Computed values

Crystal & Symmetry & Functional & Aggregate compressional wave velocity V$_P$ [km/s] & Polycrystalline transverse sound velocity [km/s] & θ$_D$^el [K] \\
\hline
AgInSn & #216 & PET-OMat-S (machine-learned potential) & 2.871 & 1.159 & 133.1 \\
Lu$_4$AsP$_3$ & #221 & PBEsol & 4.581 & 2.791 & 334.4 \\